{"compound": "orthorhombic BiNaTe₂", "space_group": "Fdd2", "method": "r2SCAN", "density [g/cm³]": 6.024, "mean distance to the nearest neighbour [Å]": 3.010, "lattice constant a [Å]": 8.993, "lattice constant b [Å]": 12.98, "lattice constant c [Å]": 9.206, "shortest distance from Bi to another atom [Å]": 2.944}